Task: estimate the r²SCAN+U result for FeMg6O8V [Cmmm].
Answer: electric field gradient V_zz at Fe 20.1 ×10²¹ V/m², EFG asymmetry parameter η at the Fe site 0.06, electric field gradient V_zz at V 0.027 ×10²¹ V/m², EFG asymmetry parameter η at the V site 0.62, magnitude of e²qQ/h at the V site 0.034 MHz and frequency of the uppermost V NQR line 0.007 MHz

Q: What does r2SCAN give for Ag2O7Ru2 [C2/m]?
A: The number of electrons in occupied 4d states per Ag atom is 9.7, the mean energy of the filled silver 4d states measured from the valence band edge is -2.50 eV, the number of electrons in occupied 4d states per Ru atom is 5.5, the mean energy of the filled ruthenium 4d states measured from the valence band edge is -5.40 eV, the number of electrons in occupied 2p states per O atom is 4.8 and the mean energy of the filled oxygen 2p states measured from the valence band edge is -4.47 eV.

Task: estimate the r2SCAN result for AuSc5Zn4 [P4/mmm].
Answer: 11 component of the elastic stiffness tensor in Voigt notation 129 GPa, 12 component of the elastic stiffness tensor in Voigt notation 67.5 GPa, 13 component of the elastic stiffness tensor in Voigt notation 67.5 GPa, 33 component of the elastic stiffness tensor in Voigt notation 127 GPa, 44 component of the elastic stiffness tensor in Voigt notation 71.1 GPa and 66 component of the elastic stiffness tensor in Voigt notation 72.7 GPa

Task: estimate the r2SCAN result for O7Tl3W [Cmcm].
Answer: optical absorption per unit volume of a small spherical particle in water between 400 and 700 nm 5.3 μm²/μm³ and optical absorption per unit volume of a small spherical particle in water between 700 and 1350 nm 7.5 μm²/μm³